Calculated properties

formula & space group & case & method & mean outward shift of the defect site's first shell of neighbours [Å] & largest shift of a host atom [Å] \\
\hline
Ni3Cu & No. 44 & point defect V_Ni⁰ (next to 4 Cu and 8 Ni), calculated in a cell of 36 atoms & DFT (PBEsol) & -0.026 & 0.063 \\